Computed values

crystal, symmetry, system, method, remark, result
MoAg2, Cmcm, -, DFT (r2SCAN), -, mean density of states in a window of roughly ±0.2 eV centred on EF 0.846 states/eV per atom
γ′-TaCo3, -, shear strain of +0.75% between the [001] and [110] directions, DFT (r2SCAN), -, mean density of states in a window of roughly ±0.2 eV centred on EF 0.717 states/eV per atom; Fermi velocity averaged over the Fermi surface 2.934 10⁵ m/s; energy difference ΔE with respect to the unstrained lattice 0.394 meV atom⁻¹; shearing stress 1.424 GPa
HfTiMoPd, "P4mm, tetragonal", "+3.6% (001) biaxial strain, out-of-plane dimension fixed", SCAN, -, mean density of states in a window of roughly ±0.2 eV centred on EF 0.687 states/eV per atom; Fermi velocity averaged over the Fermi surface 3.830 10⁵ m/s; energy difference ΔE with respect to the unstrained lattice 47.94 meV atom⁻¹; avg. in-plane stress (+ = tension) 11.72 GPa
CuO, "R3m, rhombohedral", +0.8% biaxial strain parallel to (0001), DFT (r2SCAN), -, mean density of states in a window of roughly ±0.2 eV centred on EF 1.189 states/eV per atom; energy difference ΔE with respect to the unstrained lattice 0.554 meV atom⁻¹; avg. in-plane stress (+ = tension) 1.030 GPa
Ba2Mn2O5, "P4/mmm, tetragonal", -, DFT-PBEsol, not the ground state, mean density of states in a window of roughly ±0.2 eV centred on EF 0.243 states/eV per atom; spin polarization near the Fermi level 52.35 %; maximum spin magnetic moment on a single atom 3.109 μB
Cu3AuSn6, "R-3m, rhombohedral", -, HISS, -, mean density of states in a window of roughly ±0.2 eV centred on EF 0.348 states/eV per atom
infinite-layer LaNiO2, -, "+2.4% [001] uniaxial strain, lateral dimensions fixed", optPBE-vdW, -, mean density of states in a window of roughly ±0.2 eV centred on EF 0.322 states/eV per atom; Fermi velocity averaged over the Fermi surface 4.630 10⁵ m/s; spin polarization near the Fermi level -14.31 %; maximum spin magnetic moment on a single atom 0.154 μB
B2 NiMn, "Pm-3m, cubic", +1% biaxial strain parallel to (001), DFT (r2SCAN), -, mean density of states in a window of roughly ±0.2 eV centred on EF 0.514 states/eV per atom; Fermi velocity averaged over the Fermi surface 4.256 10⁵ m/s; spin polarization near the Fermi level -37.45 %; maximum spin magnetic moment on a single atom 3.891 μB; mL (most magnetic element) 0.002 μB; energy difference ΔE with respect to the unstrained lattice 1.621 meV atom⁻¹